Within TASK on r²SCAN geometries, ZnTe (F-43m) with P on 3.12% of the Te sites (5.6×10²⁰ cm⁻³) (periodic array of neutral dopants, at the undoped r2SCAN+rVV10 lattice, no spin-orbit coupling) (remark: not checked against measurements) is found to have a ΔEV on doping (host-core aligned) of 0.038 eV, a VBM spectral weight of 98 %, a phosphorus character of the valence band edge of 3.0 %, a CBM shift upon doping, with host-core alignment of -0.006 eV, a conduction-band-edge spectral weight after doping of 98 % and a percentage contribution of phosphorus to the conduction band minimum (CBM) of 2.0 %. Within TASK on r²SCAN geometries, Ge-doped InSb (F-43m, 2.3×10²⁰ cm⁻³, 1.56% of In sites substituted) (ordered neutral dopants, r2SCAN+rVV10 lattice parameters of the pristine host, spin-orbit coupling neglected) (remark: not checked against measurements; its carriers are neither clearly free nor bound) is found to have a ΔEV on doping (host-core aligned) of -0.016 eV, a VBM spectral weight of 99 % and a germanium character of the valence band edge of 0.1 %. Within HSE06 on r²SCAN geometries, V-doped SiGe (F-43m, 7.3×10²⁰ cm⁻³, 3.12% of Si sites substituted) (ordered alloy, neutral dopants in a periodic supercell, undoped r2SCAN lattice parameters, without SOC) (remark: not checked against measurements) is found to have a ΔEV on doping (host-core aligned) of -0.028 eV, a VBM spectral weight of 89 %, a vanadium character of the valence band edge of 9.2 %, a CBM shift upon doping, with host-core alignment of 0.038 eV, a conduction-band-edge spectral weight after doping of 84 % and a percentage contribution of vanadium to the conduction band minimum (CBM) of 8.9 %. Ce:MgZnO₂ (Pmc2₁) at [Ce] = 6.6×10²⁰ cm⁻³, i.e. 3.12% of the Mg sites (ordered alloy, neutral dopants in a periodic supercell, undoped r2SCAN lattice parameters, without SOC) was studied in TASK on r²SCAN geometries (remark: not checked against measurements), where its ΔEV on doping (host-core aligned) equals -0.019 eV, its VBM spectral weight equals 95 %, its cerium character of the valence band edge equals 0.1 %, its exchange splitting of the valence band maximum (minority minus majority spin) equals 0.000 eV, its CBM shift upon doping, with host-core alignment equals -0.074 eV and its conduction-band-edge spectral weight after doping equals 94 %. Within r²SCAN, Hf:MgZnO₂ (Pmc2₁) at [Hf] = 6.6×10²⁰ cm⁻³, i.e. 3.12% of the Zn sites (ordered alloy, neutral dopants in a periodic supercell, undoped r2SCAN lattice parameters, without SOC) (remark: not checked against measurements) is found to have a ΔEV on doping (host-core aligned) of -0.017 eV, a VBM spectral weight of 90 % and a hafnium character of the valence band edge of 0.0 %. Mg-doped BAs (F-43m, 5.7×10²⁰ cm⁻³, 1.56% of B sites substituted) (regularly spaced neutral dopants, constrained to the pristine r2SCAN cell, no SO coupling) was studied in r²SCAN (remark: not checked against measurements), where its ΔEV on doping (host-core aligned) equals 0.177 eV, its VBM spectral weight equals 78 %, its magnesium character of the valence band edge equals 1.6 %, its CBM shift upon doping, with host-core alignment equals 0.035 eV, its conduction-band-edge spectral weight after doping equals 97 % and its percentage contribution of magnesium to the conduction band minimum (CBM) equals 0.3 %. Within HSE06 on r²SCAN geometries, rhombohedral InGaZnO₄ (R3m) with B substituting for 11.1% of the In (1.4×10²¹ dopants per cm³) (gallium and zinc occupying different crystal layers, neutral dopant superlattice, r2SCAN cell parameters of the undoped host, site symmetry m (Cs), SOC excluded) (remark: not checked against measurements; another form is close in energy, and other methods may prefer it) is found to have a ΔEV on doping (host-core aligned) of 0.035 eV, a VBM spectral weight of 92 %, a boron character of the valence band edge of 0.0 %, a CBM shift upon doping, with host-core alignment of -0.017 eV, a conduction-band-edge spectral weight after doping of 94 % and a percentage contribution of boron to the conduction band minimum (CBM) of 0.7 %. Within LAK on r²SCAN geometries, anatase TiO₂:Sb (I41/amd) with Sb_Ti on 1.56% of Ti sites, 4.6×10²⁰ cm⁻³ (regularly spaced neutral dopants, constrained to the pristine r2SCAN cell, no SO coupling) (remark: not checked against measurements) is found to have a ΔEV on doping (host-core aligned) of -0.029 eV, a VBM spectral weight of 99 %, an antimony character of the valence band edge of 0.1 %, a CBM shift upon doping, with host-core alignment of 0.027 eV, a conduction-band-edge spectral weight after doping of 98 % and a percentage contribution of antimony to the conduction band minimum (CBM) of 0.0 %. BAs (space group F-43m) doped with Ge to 2.3×10²¹ cm⁻³ (6.25% substitution of As) (regularly spaced neutral dopants, constrained to the pristine r2SCAN cell, no SO coupling) was studied in r²SCAN (remark: not checked against measurements), where its ΔEV on doping (host-core aligned) equals 0.238 eV, its VBM spectral weight equals 96 %, its germanium character of the valence band edge equals 6.5 %, its CBM shift upon doping, with host-core alignment equals 0.145 eV, its conduction-band-edge spectral weight after doping equals 99 % and its percentage contribution of germanium to the conduction band minimum (CBM) equals 2.5 %. Within TASK on r²SCAN geometries, zinc-blende SiC (3C, F-43m) with 3.12% Pb substitution on the Si sublattice (1.5×10²¹ dopants/cm³) (regularly spaced neutral dopants, constrained to the pristine r2SCAN cell, no SO coupling) (remark: not checked against measurements) is found to have a ΔEV on doping (host-core aligned) of 0.058 eV, a VBM spectral weight of 86 %, a lead character of the valence band edge of 4.4 %, a CBM shift upon doping, with host-core alignment of 0.074 eV, a conduction-band-edge spectral weight after doping of 96 % and a percentage contribution of lead to the conduction band minimum (CBM) of 3.3 %. cubic SrTiO₃ (Pm-3m) with Sb at 12.5% of the Ti positions and a dopant density of 2.1 × 10²¹ /cm³ (regularly spaced neutral dopants, constrained to the pristine r2SCAN cell, no SO coupling) was studied in TASK on r²SCAN geometries (remark: not checked against measurements; forms that distort the whole host were lower), where its ΔEV on doping (host-core aligned) equals -0.216 eV, its VBM spectral weight equals 99 %, its antimony character of the valence band edge equals 0.0 %, its CBM shift upon doping, with host-core alignment equals 0.205 eV, its conduction-band-edge spectral weight after doping equals 70 % and its percentage contribution of antimony to the conduction band minimum (CBM) equals 0.1 %. In2O3 (Ia-3) with Bi on 6.25% of the In sites (1.9×10²¹ cm⁻³) (periodic array of neutral dopants, site beside 6 O, at the undoped r2SCAN lattice, site symmetry -3, no spin-orbit coupling) was studied in r²SCAN (remark: not checked against measurements; another form is close in energy, and other methods may prefer it), where its ΔEV on doping (host-core aligned) equals -0.054 eV, its VBM spectral weight equals 94 % and its bismuth character of the valence band edge equals 0.4 %. Se-doped AlAs (F-43m, 3.4×10²⁰ cm⁻³, 1.56% of As sites substituted) (regularly spaced neutral dopants, constrained to the pristine r2SCAN cell, no SO coupling) was studied in LAK on r²SCAN geometries (remark: not checked against measurements), where its ΔEV on doping (host-core aligned) equals -0.024 eV, its VBM spectral weight equals 98 %, its selenium character of the valence band edge equals 0.4 %, its CBM shift upon doping, with host-core alignment equals -0.027 eV, its conduction-band-edge spectral weight after doping equals 98 % and its percentage contribution of selenium to the conduction band minimum (CBM) equals 1.8 %. cubic SrTiO₃ (Pm-3m) with a 3.7% Nb fraction on the Ti sublattice (6.2×10²⁰ cm⁻³) (regularly spaced neutral dopants, constrained to the pristine r2SCAN cell, no SO coupling) was studied in TASK on r²SCAN geometries (remark: not checked against measurements; forms that distort the whole host were lower), where its ΔEV on doping (host-core aligned) equals -0.047 eV, its VBM spectral weight equals 100 %, its niobium character of the valence band edge equals 0.0 %, its CBM shift upon doping, with host-core alignment equals 0.013 eV, its conduction-band-edge spectral weight after doping equals 95 % and its percentage contribution of niobium to the conduction band minimum (CBM) equals 5.0 %. Within r²SCAN, BP (space group F-43m) doped with Be to 2.7×10²¹ cm⁻³ (6.25% substitution of B) (regularly spaced neutral dopants, constrained to the pristine r2SCAN cell, no SO coupling) (remark: not checked against measurements) is found to have a ΔEV on doping (host-core aligned) of 0.267 eV, a VBM spectral weight of 93 %, a beryllium character of the valence band edge of 4.6 %, a CBM shift upon doping, with host-core alignment of 0.177 eV, a conduction-band-edge spectral weight after doping of 97 % and a percentage contribution of beryllium to the conduction band minimum (CBM) of 1.7 %. Within LAK on r²SCAN geometries, InP (space group F-43m) doped with Pb to 1.2×10²¹ cm⁻³ (6.25% substitution of In) (ordered neutral dopants, r2SCAN+rVV10 lattice parameters of the pristine host, spin-orbit coupling neglected) (remark: not checked against measurements; its carriers are neither clearly free nor bound) is found to have a ΔEV on doping (host-core aligned) of -0.010 eV, a VBM spectral weight of 99 %, a lead character of the valence band edge of 1.3 % and an exchange splitting of the valence band maximum (minority minus majority spin) of 0.048 eV.